DFT results

Ta2FeB2 [P4/mbm]
functional: r²SCAN
modulus of rigidity: 182 GPa
Young's modulus (Y): 447 GPa

Cd3 Cu1 O4 [Pmma, orthorhombic]
functional: r²SCAN+U
modulus of rigidity: 49 GPa
Young's modulus (Y): 133 GPa

Co4 Zn5 [I4/mmm, tetragonal]
functional: r²SCAN
modulus of rigidity: 57 GPa
Young's modulus (Y): 150 GPa

H3 O2 Pt1 Th2 [Immm, orthorhombic]
functional: r²SCAN+rVV10
modulus of rigidity: 48 GPa
Young's modulus (Y): 129 GPa

B2 Mo2 O9 [Pm, monoclinic]
functional: r²SCAN
modulus of rigidity: 29 GPa
Young's modulus (Y): 65 GPa

As1 O4 Sc1 [I4<sub>1</sub>/a, tetragonal]
functional: r²SCAN
modulus of rigidity: 82 GPa
Young's modulus (Y): 214 GPa

Fe1 La1 Mo1 O6 Sr1 [P2<sub>1</sub>, monoclinic]
functional: r²SCAN+U
modulus of rigidity: 78 GPa
Young's modulus (Y): 203 GPa

KMnMoO4F [C2/c]
functional: r²SCAN
modulus of rigidity: 28 GPa
Young's modulus (Y): 70 GPa